## Cs4CuAuAs2 (C2/m)
r²SCAN+rVV10 results
average Bader volume of Cs: 36.8 Å^3
average Bader volume of Cu: 23.1 Å^3
average Bader volume of Au: 32.2 Å^3
average Bader volume of As: 36.2 Å^3

## tetragonal intermetallic Zr2MnGa8 (P4/mmm)
r2SCAN results
remark: metallic, and in good metals electrons carry most of the heat
Pugh ratio (K/G): 2.11
longitudinal sound velocity vL: 4.75 km s⁻¹
transverse acoustic velocity: 2.56 km s⁻¹
vm: 2.86 km s⁻¹
TD: 333 K
lower limit of lattice thermal conductivity: 0.84 W/m-K

## triclinic barium platinum oxide (Ba4Pt3O9) (P1)
HSE06 results
calculated lowest direct bandgap: 3.42 eV
calculated energy gap including spin-orbit interaction: 3.21 eV
calculated minimum direct band gap with spin-orbit coupling: 3.31 eV

## rhombohedral intermetallic Ca3Cu2Ga7 (R-3m)
r2SCAN results
ωp: 5.45 eV
root-mean-square Fermi velocity: 7.72 ×10⁵ m/s
ρ·λ: 13.6 ×10⁻¹⁶ Ω m²
minimum plasma frequency: 4.28 eV
maximum plasma frequency: 5.95 eV
ρ × λ (best axis): 11.8 ×10⁻¹⁶ Ω m²

## Ba2BiInO6 (Pn-3)
r2SCAN results
hydrostatic bulk modulus: 130 GPa

## triclinic C6H18MgN4O12S2 (P-1)
r²SCAN+rVV10 shifted to the HSE06 gap results
long-wavelength refractive index: 1.60
ε∞: 2.55
index of refraction n for 589 nm light: 1.62
long-wavelength birefringence: 0.171
birefringence Δn at 589 nm: 0.184
Abbe value: 48

## trigonal Br9GeMn2Rb3 (P-3m1)
r²SCAN+U+rVV10 results
mean Bader effective charge QB of Rb: 0.88 e
mean Bader effective charge QB of Mn: 1.36 e
mean Bader effective charge QB of Ge: 1.04 e
mean Bader effective charge QB of Br: -0.71 e

## monoclinic As4Hf2NiPd3Ti (Pm)
r2SCAN results
occupation n_4d per Pd atom: 9.2
DOS-weighted average of E − EF over occupied Pd 4d states: -3.96 eV
occupation n_4s per As atom: 1.6
DOS-weighted average of E − EF over occupied As 4s states: -12.11 eV
occupation n_4p per As atom: 3.8
DOS-weighted average of E − EF over occupied As 4p states: -4.26 eV

## rhombohedral nickel zirconium fluoride (NiZrF6) (R-3)
r²SCAN+U shifted to the HSE06 gap results
long-wavelength refractive index: 1.50
ε∞: 2.26
index of refraction n for 589 nm light: 1.52
long-wavelength birefringence: 0.004
birefringence Δn at 589 nm: 0.004
Abbe value: 64

## URuSb2 (P4/nmm)
r2SCAN results
E_f: -0.5 eV atom⁻¹

## triclinic C5H8N4O6 (P-1)
HSE06 results
calculated band-gap energy: 3.2 eV

## Ta2RhPt (P4/mmm)
r2SCAN results
calculated energy gap including spin-orbit interaction: 0.00 eV

## tetragonal intermetallic RhIr3 (I4/mmm)
r2SCAN results
modulus of rigidity: 221 GPa
modulus of elasticity: 549 GPa
negative ratio of transverse to axial strain: 0.24
ρ: 20.1 g/cc
hydrostatic bulk modulus: 356 GPa
Ranganathan–Ostoja-Starzewski anisotropy index: 0.22

## rhombohedral potassium zinc scandium fluoride (K2Zn3ScF12) (R-3m)
r2SCAN results
E_f: -2.9 eV atom⁻¹

## monoclinic lithium europium gadolinium telluride (LiEuGdTe3) (C2/m)
r²SCAN+rVV10 results
size of the spin moment per europium atom with spin-orbit interaction included: 6.86 Bohr magnetons
size of the spin moment per gadolinium atom with spin-orbit interaction included: 7.01 Bohr magnetons

## monoclinic C7H5N5 (P21/m)
r²SCAN+rVV10 results
average Bader volume of C: 8.6 Å^3
average Bader volume of H: 6.0 Å^3
average Bader volume of N: 16.1 Å^3

## Y4Sc2Zn3C3 (C2/c)
r2SCAN results
mean Bader effective charge QB of Y: 1.68 e
mean Bader effective charge QB of Sc: 1.61 e
mean Bader effective charge QB of Zn: -1.03 e
mean Bader effective charge QB of C: -2.27 e

## Sr2Ag4GaSn3 (P-4m2)
r2SCAN results
interband ε2 at 3 eV: 9.1
interband ε2 at 5 eV: 4.9

## AgMgCrCl6 (P-31c)
r²SCAN+U results
electron band mass: 4.20 m0

## rhombohedral As3SSc8Se4 (R-3m)
r2SCAN results
mean Bader effective charge QB of Sc: 1.63 e
mean Bader effective charge QB of As: -1.86 e
mean Bader effective charge QB of Se: -1.46 e
mean Bader effective charge QB of S: -1.65 e

## hexagonal At3Br3Zr2 (P-62m)
r²SCAN+rVV10 shifted to the HSE06 gap results
photon energy at which the direct absorption coefficient reaches 10 μm⁻¹: 1.36 eV
ideal PCE at 0.5 μm absorber thickness (direct transitions only): 18.2 %

## tetragonal intermetallic Zr2AuIn (P4/mmm)
r2SCAN results
calculated band-gap energy: 0.0 eV

## orthorhombic ordered TiGa1.5Al0.5 (Cmmm)
r2SCAN results
dip position in the reflection spectrum: 710 nm
dip reflectance: 50 %

## cubic intermetallic LiTaIr2 (Fm-3m)
r2SCAN results
real part of the relative permittivity at 633 nm: -7.8
imaginary part of the dielectric constant at a wavelength of 633 nm: 23